According to mBEEF, a (001) slab of Ag3Al [C2/c] (9.4 Å thick) has a work function Φ of 4.63 eV.

At the HSE06 hybrid DFT level, nitrogen-site oxygen (O(N)) (6-fold site) in Ca3Ta3WN8 [R-3m] (1 out of 16) shows a substitution energy of -1.77 eV.

At the rVV10 level, nickel-site lead (Pb(Ni)) in HfNi2Si2 [I4/mmm] (x_Pb = 25%) shows a density of states within about 0.4 eV of the Fermi energy of 0.367 states/eV per atom.

According to vdW-DF3-opt2, CaSn3Se4 [Pm-3m] has a formation enthalpy of -0.91 eV/atom.

According to PBEsol+DMFT, Ba2LaRuO6 [R-3] (remark: not the ground state) has a largest screened d-shell local moment in the paramagnetic phase of 2.404 Bohr magnetons and a largest equal-time local magnetic moment of any d shell of 2.715 Bohr magnetons.

At the HSE06 hybrid DFT level, germanium-site indium (In(Ge)) in Sc4Ge2O [I4/mmm] (1 out of 10) shows a density of states within about 0.4 eV of the Fermi energy of 0.590 states/eV per atom.

According to r2SCAN meta-GGA, Zn substituting for Ag in Ag2CdSiS2Se2 [C2] (1 in 8) has a substitution energy of 0.31 eV.

According to r2SCAN meta-GGA, Au3GaAl2 [P21/m] has a density of states within about 0.4 eV of the Fermi energy of 0.257 states/eV per atom.

At the DFT (PBEsol) level, silicon-site tungsten (W(Si)) in Bi2Si3O9 [P63/m] (1 out of 6) shows a substitution energy of 5.09 eV.

At the HSE06 hybrid DFT level, a neutral silver monovacancy (V(Ag)) in Ca2AgZn2P3 [P63/mmc] (48 atoms/cell) (remark: doubtful) shows a total magnetic moment per cell of 0.000 Bohr magnetons and a largest single-site spin moment (m_max) of 0.064 Bohr magnetons.

At the r2SCAN meta-GGA level, barium-site rubidium (Rb(Ba)) in Ba2MnO4 [I4/mmm] (1 out of 10) (remark: not the ground state) shows a substitution energy of 4.44 eV.

According to HSE12, a (100) film of Rb2NaMnF6 (about 12 Å thick) has an ionisation energy of 7.76 eV.

At the PBEsol+D3(BJ) level, a (001) slab of SrCaAg [C2/m] (21.7 Å thick) shows a work function Φ of 2.76 eV.

According to HSE06 hybrid DFT, niobium-site tantalum (Ta(Nb)) in NbMo7 [P4/mmm] (1 out of 4) has a density of states within about 0.4 eV of the Fermi energy of 0.399 states/eV per atom.

At the DFT-LDA level, Pd substituting for Ge in ZnGeO3 [Pnma] (1 in 8) (remark: doubtful: it includes the strain energy of another functional's geometry) shows a substitution energy of 3.73 eV.

According to DFT (PBEsol), a (110) slab of TaPt2 [I4/mmm] (4.8 Å thick) has a work function Φ of 4.86 eV.